DFT results

La<sub>2</sub>Rh<sub>4</sub>ZnGe<sub>3</sub> (P-4m2, No. 115)
functional: AM05
electronic DOS in a window of about ±0.2 eV centered on the Fermi energy: 0.689 states/eV per atom

Sb<sub>2</sub>CrO<sub>2</sub>Te<sub>3</sub> (I4/mmm, No. 139), on the lattice of Sb2CrO2Se3
functional: HISS
electronic DOS in a window of about ±0.2 eV centered on the Fermi energy: 0.324 states/eV per atom
spin polarization near the Fermi level: 14.30 %
highest spin magnetic moment among all atomic sites: 3.255 Bohr magnetons